Calculated properties

crystal, symmetry, case, theory, remark, result
Ni3CuSn3, Cm, "(010) surface, 10.1 Å film", TM, -, work function 4.5 eV
Rb2KTlBr4, P2/m, "neutral K-on-Rb antisite (site 2 of 2), 32-atom cell", HSE06 hybrid DFT, -, calculated widest gap near the Fermi level 4.734 eV; calculated gap between filled and empty levels 4.734 eV
Zr₄AuAs, "P4/mcc, No. 124", "Sc substituting for Zr (ScZr), site fraction 1/16", r²SCAN+D3(BJ), -, density of states within about 0.4 eV of the Fermi level 0.753 states/eV per atom
Pd₇AlGe₂, "I4/mmm, No. 139", "neutral Pd vacancy (VPd) (11-fold site), 30-atom supercell, elemental reference states", r²SCAN+D3(BJ), -, formation energy 1.5 eV
Pb₂ZrSnO₆, "R3, No. 146", -, DFT-LDA, -, volume 13 Å³ per atom
MgSn₂ZnO₄, "Pm, No. 6", "neutral antisite Mg on the Sn sublattice (MgSn) (site 1 of 2), cell size N_atoms = 32", r²SCAN+D3(BJ), -, mean outward shift of the defect site's first shell of neighbours -0.002 Å; largest shift of a host atom 0.176 Å
Ca6Mg5Al, Immm, "(001) surface, 8.2 Å film", PBEsol+D3(BJ), doubtful: it includes the strain energy of another functional's geometry, surface energy 0.8 J/m²
Sr₃Ca₃V₄O₁₄, "Cmmm, No. 65", -, HSEsol, -, calculated band gap 0.0 eV
Hf₃AuN, "Pm3̄m, No. 221", -, PET-OMat-S (machine-learned potential), -, volume 17 Å³ per atom
Y₃PtAl₃Si₂, "P6̄2m, No. 189", "(101̄0) surface, 5.9 Å thin film", HSE06 hybrid DFT, -, calculated band gap 0.0 eV
Ba4GeTeI2, P2/m, "Sb substituting for Ge, 1 in 4", r²SCAN+D3(BJ)+SOC, doubtful: it includes the strain energy of another functional's geometry, substitution energy -1.7 eV
Hf₂Pt₂AlSb, "I4̄2d, No. 122", -, r2SCAN meta-GGA, -, density 12.15 g/cm³; mean distance to the nearest neighbour 2.662 Å; lattice constant a 6.258 Å; lattice constant c 12.51 Å; mean distance from Al to its 10 nearest neighbours 2.934 Å
LiZn2GaS4, I-42m, -, SCAN+rVV10, -, calculated widest gap near the Fermi level 3.022 eV; calculated gap between filled and empty levels 3.022 eV
Ca₆S₅, "C2/m, No. 12", -, r²SCAN+D4, -, calculated widest gap near the Fermi level 2.193 eV; calculated gap between filled and empty levels 0.485 eV
MgPb₂Sn₂Se₅, "Imm2, No. 44", "(010) surface, 12.0 Å thin film", BLYP, -, ionization energy 4.0 eV
Zr₃Fe₂Ir, "P4/mmm, No. 123", "(110) surface, 9.0 Å thin film", PBEsol+DMFT, -, calculated band gap 0.0 eV
ordered SiSe₀.₅S₀.₅, "C2, No. 5", -, rVV10, -, energy of mixing from SiS and SiSe in the C2/m structure 0.595 meV/atom
SrNbIr, "P4/nmm, No. 129", "(100) surface, 11.3 Å thin film", GGA-PBEsol, -, density of states within about 0.2 eV of the Fermi level 1.045 states/eV per atom
V₂W₃CN₄, "Amm2, No. 38", -, GGA-PBEsol, -, density of states within about 0.4 eV of the Fermi level 0.363 states/eV per atom
SrCaZn₂Si₂, "P3̄m1, No. 164", "neutral Si self-interstitial (Siᵢ), 24-atom supercell, elemental reference states", GGA-PBEsol, -, formation energy 1.9 eV
MgSn3, I4/mmm, "Bi substituting for Sn (site 2 of 2), 1 in 24", HSE06 hybrid DFT, -, density of states within about 0.4 eV of the Fermi level 0.451 states/eV per atom
Ruddlesden-Popper Ba₂ZrO₄, -, "Zn substituting for Zr (ZnZr), site fraction 1/5", DD-r²SCANH, -, calculated widest gap near the Fermi level 3.184 eV; calculated gap between filled and empty levels 1.945 eV; net spin moment of the cell 2 μB; largest spin moment on one atom 0.750 μB
IrPt₇, "Fm3̄m, No. 225", "neutral Pt vacancy (VPt) (next to 12 Pt), cell size N_atoms = 32", GGA-PBEsol, -, density of states within about 0.4 eV of the Fermi level 1.455 states/eV per atom
Ta₄Ir₅Zn, "P4/mmm, No. 123", -, PET-OMat-S (machine-learned potential), -, shear modulus (Hill average) 84.82 GPa; Young's modulus (Hill average) 227.3 GPa; elastic constant C11 355.1 GPa; elastic constant C12 163.0 GPa; elastic constant C13 184.8 GPa; elastic constant C33 355.5 GPa
Zr₅Rh₄Cu, "P4/mmm, No. 123", "(110) surface, 7.0 Å thin film", HISS, -, work function 3.9 eV
ordered Sb₈Te₂.₅Se₀.₅, "P2/m, No. 10", -, PET-OMAD-S (machine-learned potential), doubtful: it includes the strain energy of another functional's geometry, energy of mixing from Sb8Te3 and Sb8Se3 in the R-3m structure 0.355 meV/atom
Mg₂Pd₄AuBi, "R3̄m, No. 166", -, PET-OMat-S (machine-learned potential), -, formation energy -0.5 eV per atom
γ-palladium chloride, -, "atomically thin sheet, 2 ML", rev-vdW-DF2, -, ionization energy 6.4 eV
Pt2ZnGe2, P-3m1, "(0001) surface, 10.3 Å film", HSE06 hybrid DFT, doubtful: it includes the strain energy of another functional's geometry, surface energy 0.6 J/m²
Pt₅Sn, "Cmmm, No. 65", "neutral Pt vacancy (VPt) (site 1 of 3), cell size N_atoms = 36", r2SCAN meta-GGA, -, mean outward shift of the defect site's first shell of neighbours -0.068 Å; largest shift of a host atom 0.167 Å
Cr₈N, "P4₂/mnm, No. 136", "(100) surface, 16.5 Å thin film", HSE12, -, density of states within about 0.2 eV of the Fermi level 0.443 states/eV per atom
In₅GaSe₃S₃, "Cm, No. 8", "atomically thin sheet, 1 layer thick", MACE-MPA-0+D3(BJ) (machine-learned potential), -, formation energy -0.5 eV per atom